First-principles data

[TASK] O substituting for N near the interface of Al2O3 on GaN(0001), 6.2 Å inside GaN from interface 2, Al2O3/GaN on the (000-1) N face (remark: one site in one model; shallow levels aren't counted): defect charge q stable over the whole GaN bandgap = 1 e
[DFT-HSE06] threefold-coordinated Si atom with one dangling bond and three N neighbours, near the interface between Si3N4 and GaN(1-100), 5.0 Å into the a-Si3N4 from interface 2 (remark: one site in one model; shallow levels aren't counted): defect charge q stable over the whole GaN bandgap = 1 e
[HISS] a Ga dangling bond (backed by three N) with added F near the interface of SiO2 on GaN(1-100), 0.7 Å into the GaN from interface 2 (remark: one site in one model; shallow levels aren't counted; a lower structure may be missing): defect charge q stable over the whole GaN bandgap = 0.00 e